At the HSE06 level, B on the N site (B<sub>N</sub>) in cubic BN [F-43m, no. 216] (charge +1, spin 1/2, about Cs symmetry, nucleus: B with 3 N at 1.52 to 1.54 Å and 1 B at 1.73 Å, 1.73 Å from the atom with the most spin) (remark: the ground state is unsure) shows a quadrupole coupling eQVzz/h of ¹¹B of 0.87 MHz, a field-gradient asymmetry η of 0.38, a net spin on the atom (in its Voronoi cell) of 0.224 electrons, a net s spin on the atom (in its PAW sphere) of 0.018 electrons and a net p spin on the atom (in its PAW sphere) of 0.157 electrons.